Calculated properties

SnGe9Si2 in P3m1, under biaxial strain of -2.4% in the (0001) plane
functional: GGA-PBEsol
mean atomic volume: 22.5 Å³ per atom

CuAu-I ordered InGaAs2
functional: PBE+D3
mean atomic volume: 26.1 Å³ per atom

CdZnSi2O6 in R3, under biaxial strain of +3% in the (0001) plane
functional: PET-OMat-S (machine-learned potential)
mean atomic volume: 11.1 Å³ per atom

NbCl2Br2 in Cm, at 6 GPa
functional: PET-OMat-S+D3(BJ) (machine-learned potential)
mean atomic volume: 22.2 Å³ per atom